MgSr2TeO6 in C2/m by r²SCAN => net magnetic moment 0.0 μB per atom